Calculated properties

crystal  symmetry  theory  shear modulus μ [GPa]  E [GPa]
Ca2AlSi3  Imm2  r²SCAN  37  93
Al4 Ga1 Sb5  R3m  r2SCAN+rVV10  33  82
CuGaTeS  I212121  r²SCAN  31  81
joséite-B (Bi4Te2S)  -  r2SCAN+D4  18  45
As3 Ba3 O1 Ta1  Pnma  r2SCAN+rVV10  17  45
chalcopyrite CuAlS2  -  r2SCAN+rVV10  38  100
Ag2 O7 V2  C2/c  r2SCAN+U  18  48
Na5 Sn2  R-3m  r²SCAN  12  29
RhZn4  I4/m  r²SCAN  44  120
Na1 O3 Pa1  Pm-3m  r²SCAN  60  158
Cd1 Mg2 Se5 Zn2  Imm2  r2SCAN+rVV10  20  54
Ba1 N6  P21/m  r2SCAN+rVV10  12  32
Cr2 Te4 Zn1  Fd-3m  r²SCAN  29  75
B2 N3 Ni2 Pa3  I4/mmm  r²SCAN  119  305
Ba1 Cu1 Te3 Y1  Cmcm  r2SCAN+rVV10  21  55
Li1 Mg6 Rh2  P42/mnm  r²SCAN  26  70